Task: estimate the BLYP result for ordered NaTa0.5Nb0.5O3 [R3] (remark: doubtful: it includes the strain energy of another functional's geometry).
Answer: ΔE_mix vs. R3c NaNbO3 and R3c NaTaO3 2.866 meV per atom